First-principles data

crystal & system & method & remark & result \\
\hline
EtSH adsorbed on GaN(10-10), with one OH on each top Ga and one H on each top N & molecular adsorbate, areal density 1.01 nm⁻² & r2SCAN+rVV10 & - & shortest H-bond distance r(H···O), adsorbate S-H donor 2.01 Å; largest S-H bond length change upon adsorption 0.012 Å \\
acetylacetone (enol) adsorbed on AlN(0001), with OH on three in four of the top Al atoms and H2O on the rest & coverage 1.00 per nm², intact & r2SCAN+rVV10 & the slab has an unscreened polarization field; the surface is metastable, as it has a lower form & shortest donor-H-to-acceptor distance in O-H···O hydrogen bonds from the surface 1.99 Å \\
acetylacetone (enol) adsorbed on α-cristobalite SiO2(101) with 4.9 NH2 per nm² & molecular adsorbate, areal density 0.61 nm⁻² & r2SCAN+rVV10 & the surface is metastable, as it has a lower form & shortest hydrogen bond donated by surface N-H groups, H···O distance 2.00 Å \\
Ta(NtBu)(NEt2)3 adsorbed on hydroxylated rutile SnO2(110), with 4.7 terminal OH and 4.7 bridging OH per nm² & molecular adsorbate, areal density 0.58 nm⁻² & r2SCAN+rVV10 & the gap nearly closes, so it's sensitive to the cell and method; at best metastable, as a reacted form is lower in r2SCAN+rVV10 & shortest hydrogen bond donated by surface O-H groups, H···N distance 1.83 Å; largest Ta-N bond length change upon adsorption 0.052 Å; largest C-N bond length change upon adsorption 0.014 Å \\